Simulation summary

We ran r2SCANh on Pd2HfIn (Fm-3m) and found that its formation energy per atom is -0.80 eV atom⁻¹.
In the lab, BaB6 (Pm-3m) shows a formation enthalpy of -79.6 kcal/mol, or -0.493 eV/atom (298 K). We ran revPBE on barium hexaboride (Pm-3m, #221) and found that its formation energy per atom is -0.42 eV atom⁻¹.
Experimentally, CoO (Fm-3m) has a formation enthalpy of -237.9 kJ/mol, or -1.233 eV/atom. We ran rev-vdW-DF2 on rock-salt cobalt(II) oxide (Fm-3m, #225) and found that its formation energy per atom is -0.74 eV atom⁻¹.
In the lab, Sm2O3 (C2/m) shows a formation enthalpy of -1823 kJ/mol (monoclinic, 298 K). We ran optB88-vdW on monoclinic samarium oxide and found that its formation energy per atom is -3.69 eV atom⁻¹.
When Tl2SnS3 (C2/m) is calculated with B3LYP, the formation energy per atom is -0.49 eV atom⁻¹.
Experimentally, LaNi5 (P6/mmm) has a formation enthalpy of -159 kJ/mol (298 K, aluminium solution calorimetry). We ran PBEsol on CaCu5-type lanthanum pentanickel and found that its formation energy per atom is -0.26 eV atom⁻¹.
We ran LAK on NdScO3 (Pnma) and found that its formation energy per atom is -3.79 eV atom⁻¹.
Experiment gives FeCr2O4 (Fd-3m) a formation enthalpy of -1444.7 kJ/mol (chromite, 298 K). When spinel iron chromite is calculated with HSE06+D3 (remark: D3 may have made this false), the formation energy per atom is -2.23 eV atom⁻¹.
In experiments on CePt (Cmcm), the formation enthalpy is -207.6 kJ/mol, or -1.076 eV/atom (298 K, high temperature calorimetry). We ran B3LYP on CePt (Cmcm, #63) and found that its formation energy per atom is -1.53 eV atom⁻¹.
When KBO2 (R-3c) is measured, the formation enthalpy is -981.6 kJ/mol (298.15 K). When potassium metaborate (R-3c, #167) is calculated with B3LYP, the formation energy per atom is -2.52 eV atom⁻¹.
When columbite nickel niobate is calculated with r2SCAN, the formation energy per atom is -2.56 eV atom⁻¹.
When xenotime YPO4 (I41/amd) is calculated with SCAN, the formation energy per atom is -3.34 eV atom⁻¹.